crystal  symmetry  system  functional  remark  top zone-centre optical mode [1/cm]
K2YO6I  Fm-3m, no. 225  (001) biaxial strain, ε = +3%  PBEsol  without LO-TO splitting  746
ScGaN2  Cm, no. 8  uniaxially strained by -1% along [010]  PET-OMAD-S (machine-learned potential)  without LO-TO splitting  684
HgCd3STe3  R3m, no. 160  -  r²SCAN  without LO-TO splitting  262
RbIrTe2  P-3m1, no. 164  -  PBEsol  without LO-TO splitting  183
CaGa3Ge  Cm, no. 8  -  PET-OMat-S (machine-learned potential)  without LO-TO splitting  216
Rb2HfCl4Br2  I4/mmm, no. 139  -  r²SCAN  without LO-TO splitting  315
Ca2FeO3  P-3m1, no. 164  -  HSE06  without LO-TO splitting  528
Cd4SSe3  R-3m  -  PET-OMat-S (machine-learned potential)  without LO-TO splitting  208
BeCdZn2S4  R3m  +1.5% biaxial strain in the (0001) plane  PBEsol  without LO-TO splitting  595
GaAl6P7  R3m, no. 160  -  GFN1-xTB (tight binding)  without LO-TO splitting  421
LaSi3  Pmmn, no. 59  -  PBEsol  without LO-TO splitting  333
AlIn3N2PAs  P1, no. 1  -  r²SCAN  without LO-TO splitting  649
NaNCO  Cmcm, no. 63  -  PBEsol  without LO-TO splitting  2160
RbAgSnCl6  P312, no. 149  -  PBEsol  without LO-TO splitting  288
D03-ordered Fe3Al  -  (111) biaxial strain, ε = +3.6%  PET-OMat-S (machine-learned potential)  without LO-TO splitting  353
Mg6HfO8  Fm-3m, no. 225  -  PBEsol  without LO-TO splitting  675